| formula | symmetry | theory | result |
|---|---|---|---|
| Hg1 Mg1 O2 | C2/c, #15 | DFT-r2SCAN | Hg 5d orbital occupancy per atom 9.6; occupied Hg 5d band centre relative to the VBM -6.35 eV; O 2p orbital occupancy per atom 5.3; occupied O 2p band centre relative to the VBM -1.85 eV |
| Ga2 Ni1 Sc8 | C2/m, #12 | DFT-r2SCAN | Sc 3d orbital occupancy per atom 1.9; occupied Sc 3d band center relative to the Fermi level -1.29 eV; Ni 3d orbital occupancy per atom 8.8; occupied Ni 3d band center relative to the Fermi level -2.43 eV; Ga 4s orbital occupancy per atom 1.3; occupied Ga 4s band center relative to the Fermi level -6.56 eV |
| Rb2 Te2 Yb1 | Ibam, #72 | r2SCAN+rVV10 | Rb 4p orbital occupancy per atom 6.0; occupied Rb 4p band centre relative to the VBM -13.14 eV; Yb 5d orbital occupancy per atom 1.6; Yb 4f orbital occupancy per atom 13.9; occupied Yb 4f band centre relative to the VBM -0.05 eV; Te 5s orbital occupancy per atom 1.7 |
| In1 Ir2 Mo1 | P4/mmm, #123 | DFT-r2SCAN | Ir 5d orbital occupancy per atom 8.0; occupied Ir 5d band center relative to the Fermi level -3.22 eV; Mo 4d orbital occupancy per atom 5.1; occupied Mo 4d band center relative to the Fermi level -3.20 eV; In 5s orbital occupancy per atom 1.0; occupied In 5s band center relative to the Fermi level -7.23 eV |
| La4CoCl5 | C2/m | r2SCAN+rVV10 | La 5d orbital occupancy per atom 1.9; occupied La 5d band centre relative to the VBM -2.29 eV; La 4f orbital occupancy per atom 0.2; occupied La 4f band centre relative to the VBM -2.24 eV; Co 3d orbital occupancy per atom 7.8; occupied Co 3d band centre relative to the VBM -1.77 eV |
| C4 Fe1 Ho2 | Ibam, #72 | DFT-r2SCAN | Ho 5d orbital occupancy per atom 1.9; occupied Ho 5d band center relative to the Fermi level -3.87 eV; Fe 3d orbital occupancy per atom 6.8; occupied Fe 3d band center relative to the Fermi level -2.13 eV; C 2p orbital occupancy per atom 3.2; occupied C 2p band center relative to the Fermi level -4.79 eV |
| Mn1 Sn4 Zn1 | I4/mcm, #140 | DFT-r2SCAN | Sn 5p orbital occupancy per atom 2.7; occupied Sn 5p band center relative to the Fermi level -3.38 eV |
| Ag1 Cr1 Ge1 S3 | Cmcm, #63 | DFT-r2SCAN | Ge 4p orbital occupancy per atom 2.1; S 3p orbital occupancy per atom 4.6; occupied S 3p band centre relative to the VBM -3.27 eV |